Simulation summary

With vdW-DF2, we obtain for HCOOH adsorbed on the bare (0001) facet of Ti (associative (non-dissociative) adsorption at 0.84 nm⁻²) (remark: at best metastable, as a reacted form is lower in r2SCAN+rVV10) a d<sub>min</sub>(O_ads-Ti_surf) of 2.07 Å.